* an O vacancy with added F near the interface of amorphous HfO2 on amorphous In2O3, 1.0 Å into the amorphous HfO2 from interface 1: r2SCAN meta-GGA (remark: one site in one model; a lower structure may be missing; not checked against measurements) binding energy (positive if bound) relative to interstitial F 5.1 Å into the amorphous HfO2 (Fermi level at the VBM of amorphous In2O3) 2.51 eV, binding energy (positive if bound) relative to interstitial F 5.1 Å into the amorphous HfO2 (Fermi level at mid-gap of amorphous In2O3) 2.51 eV, binding energy (positive if bound) relative to interstitial F 5.1 Å into the amorphous HfO2 (Fermi level at the CBM of amorphous In2O3) 2.51 eV